shorted metal/Al$_{0.67}$Sc$_{0.33}$N/metal structure ((0001)-oriented wurtzite film, Ru(0001) electrodes), 8 cation planes thick, ordered alloy with zigzag chains of the rarer cation, hcp Ru strained to fit the film, abrupt single-domain model, with 1 N added for each outermost cation at its top interface, polarized away from the top interface, at the interface that the polarization points away from
functional: r²SCAN+rVV10
remark: not checked against measurements
number of contacts per unit area between film N and electrode Ru atoms: 30.1 per nm²
length of the shortest contact between nitrogen in the film and ruthenium in the electrode: 1.72 Å
mean contact distance d(N_film–Ru_electrode): 1.98 Å
number of contacts per unit area between film Sc and electrode Ru atoms: 7.2 per nm²
length of the shortest contact between scandium in the film and ruthenium in the electrode: 3.46 Å
mean contact distance d(Sc_film–Ru_electrode): 3.60 Å